Compound, Space group, System, Functional, Average outward displacement of the defect's nearest neighbors [Å], Largest atomic shift in the host crystal [Å]
Sr3Mg4Au4, Immm, "neutral Mg-on-Au antisite (8-fold site), 33-atom cell", r²SCAN, 0.092, 0.252